DFT results

Crystal & System & Functional & Remark & Ga Bader charge [e] & Total Bader charge of the ligands [e] & Outward relaxation of the Ga atom [Å] & Shortest Ga-surface bond distance, d_min [Å] & Number of surface atoms still bonded to the Ga atom \\
\hline
GaN(0001), with three Cl for every four top Ga atoms & top Ga atom (originally bonded to 3 N and 2 Cl) carrying 1 SCH3 (the surface has 1 Cl fewer), 1.05 nm² cell & r2SCAN+rVV10 & the polar slab has an unscreened field & 1.61 & -0.35 & -0.01 & 1.95 & 3 \\
GaF₃(011̄2) at its fivefold site & top Ga atom (originally bonded to 5 F) carrying 1 OH (the surface has 1 F fewer), 2.01 nm² cell & r2SCAN+rVV10 & - & 2.18 & -0.61 & 0.02 & 1.84 & 4 \\